Simulation summary

reaction Ta(O)H⁺(g) → TaH(g) + O⁺(g) by ωB97M-V//ωB97X-D3(BJ) (remark: not checked against measurements; includes a large, rough spin-orbit shift; a ground state's spin is unsure) → dissociation energy (T = 0 K) 13.85 eV
B3-type AlN with cation-site occupancies of 4.17% Li and 4.17% V, cell and ions relaxed to zero stress, single Al44Li2V2N48 SQS cell by GGA-PBEsol (remark: not checked against measurements; a structure has almost no gap, so the k-mesh may be too coarse) → energy relative to the wurtzite phase 72.9 meV per formula unit
amorphous In-Ga-Zn-O (In:Ga:Zn = 1:3:2), O atom (neighbours Ga at 1.89 Å (which has 3 O), Ga at 1.91 Å (4 O), Zn at 2.07 Å (4 O), In at 2.48 Å (6 O); 3.22 Å from the defect) at an O vacancy (charge +1; the missing O was bonded to 2 Ga and 1 Zn; nearest metals Ga at 1.7 Å, Zn at 2.9 Å, Ga at 3.0 Å, Ga at 3.1 Å and Ga at 3.3 Å) by LAK on r²SCAN geometries (remark: a learned potential made the glass; this form is never the stable one in HSE06) → integrated s spin density within the atom's PAW sphere 0.006 electrons, p-electron spin moment of the atom within its PAW sphere 0.049 electrons
an N dangling bond (backed by three Ga) near the interface of Al2O3 on GaN(0001), 1.1 Å into the GaN from interface 2, the N face, (000-1), of GaN against Al2O3, total charge 0, reaction: among the atoms of N• + H2, a step that breaks N-H and forms N-H by LC-ωPBE (remark: one path at one site in one model; a more direct path may be much lower; the dangling bond's spin starts on another atom; not checked against measurements) → ETS relative to neutral DB + H2(g) 0.86 eV
CH3CH2CHC(ads) → CH3CHCHC(ads) + H(ads) on the Rh(111) surface by rev-vdW-DF2 (remark: not checked against measurements) → ΔrE for separately adsorbed species 0.02 eV
Al(C2H5)2* + IrCl(CO)3* → Al(C2H5)2Cl* + Ir(CO)3* step on the (110) surface of IrAl with mixed Al/Ir termination by rev-vdW-DF2 (remark: this method puts whole depositions too far uphill) → ΔrE for separately adsorbed species -0.79 eV
the gas-phase dissociative electron attachment e⁻ + LuF3 → LuF2⁻ + F by PBE0-D3(BJ)//ωB97X-D3(BJ) (remark: not checked against measurements) → minimum energy thermochemically required for the reaction at 0 K 4.94 eV
tetragonal Pt5AgSi (P4/mmm, tetragonal) by r²SCAN + Boltzmann transport (remark: this method missed its lab check) → ρph along the a axis at 373 K 16.0 uOhm cm, electron-phonon resistivity at 373 K along [001] 19.1 uOhm cm, phonon-limited electrical resistivity at 373 K, averaged over directions 16.9 uOhm cm
amorphous In-Ga-Zn-O (In:Ga:Zn = 3:1:2), Zn atom (neighbours O at 1.93, 1.98 and 2.01 Å; H at 1.68 Å; nearest metal In at 2.98 Å; 1.68 Å from the defect) at interstitial H (charge -1; as H on metal; nearest metals Zn at 1.7 Å, In at 1.9 Å, Ga at 2.4 Å, Zn at 3.2 Å and In at 3.3 Å) by r²SCAN (remark: not checked against measurements; a learned potential made the glass; usually not the lowest form at this charge; without the cell's charged background, about 0.2 eV higher per unit of positive charge; with the core hole its sign may differ) → initial-state Zn 1s core-level shift (CLS) from the mean Zn binding energy in the defect-free film 0.21 eV, change in the atom's initial-state Zn 1s binding energy on introducing the defect 0.15 eV
gaseous TaCl(OEt), name: chloro(ethoxo)tantalum by B2GP-PLYP-D3(BJ)//ωB97X-D3(BJ) (remark: a ground state's spin is unsure) → electronic energy difference E(quartet) − E(doublet) 0.01 eV
WCl5 on am-Al2O3 with a surface OH concentration of 7.2×10¹⁴ cm⁻², molecular adsorption, coverage 0.90 nm⁻² by r²SCAN+rVV10 (remark: one small patch, and a learned potential made the glass; the surface is metastable, as it has a lower form) → shortest W-O bond length between adsorbate and surface 2.06 angstrom, d_min(H···Cl) for O-H···Cl hydrogen bonds donated by the surface 2.26 angstrom, largest change in tungsten-chlorine bond length on adsorption 0.147 angstrom
insertion reaction RuCl2(CO)3 + SiH2 → Ru(SiH2Cl)Cl(CO)3 in the gas phase by PW6B95-D3(BJ)//ωB97X-D3(BJ) (remark: the same calculation in ωB97M-V missed its lab check on transition metals' reaction enthalpies) → enthalpy of reaction at 298 K -366.5 kJ/mol
Ti solute at the Ru(0001)∥bcc-Ta(110) CSL interface, 0.76 nm² of interface per solute atom, supercell with 6:5 surface cells, rotation angle 19.5°, in-plane strains in Ta of 0.2% and -1.8% by RPBE (remark: the same calculation in r2SCAN missed its lab check; an idealized interface, with no sites tried inside the Ta; the conductor would break within itself first) → solute-induced change in the work of separation per solute atom in the Rice-Wang model, solute on the Ta side after fracture (negative = embrittling) 1.67 eV
zinc-blende gallium(III) phosphide, missing Ga atom, charge -1, spin 1, about C3v symmetry, nucleus: Ga with 4 P at 2.34 to 2.37 Å, 2.34 Å from the atom with the most spin, mean of 3 alike by r²SCAN on HSE06 geometries → net spin within the atom's Voronoi cell 0.004 electrons
CH2CH adsorbed on Al/Ni-terminated NiAl(110) by r²SCAN+rVV10//rev-vdW-DF2 (remark: the same calculation in rev-vdW-DF2 missed its lab check) → energy of formation from CH4(g) and H2(g) 2.47 eV
2H-WS2 (P63/mmc) with Cl on 6.25% of the S sites (2.3×10²¹ cm⁻³), bulk layered crystal, periodic array of neutral dopants, at the undoped r2SCAN+rVV10 lattice, no spin-orbit coupling by r²SCAN on r²SCAN+rVV10 geometries (remark: the same calculation in HSE06 missed its lab check) → calculated band-gap change ΔEg for jellium electron doping of the pure host to the same carrier concentration -0.011 eV